Simulation summary

crystal, system, theory, remark, result
heavily doped InGaZnO4 (R3m) in which 1.4×10²¹ rhenium atoms per cm³ replace 11.1% of the zinc atoms, "crystal with Ga and Zn in different layers, neutral dopants repeated periodically, lattice constants of the undoped crystal (r2SCAN), site symmetry 1, SOC excluded", TASK on r2SCAN geometries, "not checked against measurements; another form is close in energy, and other methods may prefer it", "dopant scattering strength for electrons 1.51 eV from the band edge at scattering vector 0.73 Å⁻¹, as rms matrix element times cell volume 13 eV Å³"
P-4m2 Si3Ge with 7.5×10²⁰ Mn atoms/cm³ occupying 6.25% of the Ge positions, "ordered alloy supercell, periodic charge-neutral doping, pristine r2SCAN lattice constants, SOC not included", r2SCAN meta-GGA, not checked against measurements, "dopant scattering strength for electrons 0.21 eV from the band edge at scattering vector 0.57 Å⁻¹, as rms matrix element times cell volume 44 eV Å³"
Zn2SnO4 (P4122) with 12.5% Ge substitution for Sn (1.5×10²¹ cm⁻³), "regularly spaced neutral dopants, constrained to the pristine r2SCAN cell, no SO coupling", TASK on r2SCAN geometries, not checked against measurements, "dopant scattering strength for electrons 1.69 eV from the band edge at scattering vector 0.81 Å⁻¹, as rms matrix element times cell volume 19 eV Å³"